Computed values

Crystal & Symmetry & System & Method & Remark & Result \\
\hline
outward diffusion of O at the Al/Sc-terminated Al3Sc(111) surface & - & 1.1 O atoms/nm², from its most stable site 2.15 to 4.3 Å deep to that up to 2.15 Å deep & RPBE on rescaled rev-vdW-DF2 geometries & not checked against measurements & overall barrier (without zero-point energy) 0.17 eV \\
MgO & Fm-3m & C on O's site, neutral, 2 unpaired electrons & DFT (r2SCAN) & - & displacement of C from the lattice site 0.00 Å \\
[Cr(H$_2$O)$_6$]2+ in water & - & octahedral, quintet & B3LYP-D4/C-PCM with no outer waters & - & O-H bond length of the most positive H 0.972 Å; zero-point energy 378.2 kJ/mol; harmonic wavenumber of the symmetric stretch of the bonds to Cr 348 cm-1; coordination number of Cr 6 \\
amorphous InGaZnO$_4$ quenched at 270 K/ps & - & O atom (bonded to 1 In, 2 Ga and 1 Zn; 3.01 Å from the defect) at an O vacancy holding one H (charge -1; as H on metal; the missing O was bonded to 2 In and 1 Ga; nearest metals In at 1.8 Å, Ga at 2.1 Å, In at 2.4 Å, In at 3.5 Å and Ga at 3.5 Å) & LAK on r2SCAN geometries & such values missed their lab check; a learned potential made the glass; it may ionize in a larger cell; metals trap two of the electrons, and in HSE06 such forms are almost never as stable as charge +1; the sign means little, as η is near 1 & quadrupole coupling C_Q of ¹⁷O -1.10 MHz \\
amorphous Ga-Zn-O with Ga:Zn = 1:5 & - & Zn atom (bonded to 4 O; 3.36 Å from the defect) at an O vacancy (charge 0; the missing O was bonded to 1 Ga and 2 Zn; nearest metals Ga at 1.6 Å, Zn at 1.6 Å, Zn at 1.7 Å, Zn at 3.2 Å and Ga at 3.3 Å) & DFT (r2SCAN) & such values missed their lab check; a learned potential made the glass & quadrupole coupling C_Q of ⁶⁷Zn -29.6 MHz; field-gradient asymmetry η 0.54 \\
ligand substitution [Ni(H$_3$SiO$_4$)(H$_2$O)$_5$]⁺ + H$_3$SiO$_4$⁻ → [Ni(H$_3$SiO$_4$)$_2$(H$_2$O)$_4$] + H$_2$O in aqueous solution & - & ligand, in any protonation state: silicate & LC-ωPBE-D3(BJ)/SMD//B3LYP-D4 with no outer waters & the same calculation in ωB97M-V/SMD missed its lab check; the method's mean absolute error on like measurements is 8.8 log units & log10 of the binding constant at 25 °C 7.7 \\
Pt(MeCp)Me3 adsorbed on Si0.5Ge0.5(100)-(2×1), with one H on each dimer atom & - & coverage 0.82 per nm², intact & r2SCAN+rVV10 & one random arrangement of the alloy & deformation energy of the surface 0.01 eV; deformation energy of the adsorbate 0.01 eV; interaction energy of the deformed adsorbate and surface -0.54 eV; nonlocal dispersion term of the adsorption energy -0.44 eV \\
the Σ3 (112)[1-10] symmetric tilt grain boundary in bcc Mo & - & pulled along its normal at 0 K with the lateral lattice held, 20-site bicrystal 2.7 Å across at its narrowest with boundaries 13 Å apart, 450 eV cutoff, strain counted from the clean bicrystal's length, tension positive & RPBE & not fully relaxed & normal stress (at 21.75% strain) 23.8 GPa; normal stress (at 22.5% strain) 25.4 GPa; normal stress (at 24% strain) 25.0 GPa \\